Si(110) covered with hydrogen except at the reacting site, band of the antisymmetric stretch of H bonded to two Si (one mode per cell) at the reacting site after the step Si2H5* → SiH* + SiH4(g) (at two bonded surface atoms (Si-Si2H5 and Si-H)), cell covering 1.3 square nanometres / rev-vdW-DF2 (remark: not checked against measurements; the product may have lower forms) / absolute IR intensity A per cell (E-field perpendicular to the surface) 16 km/mol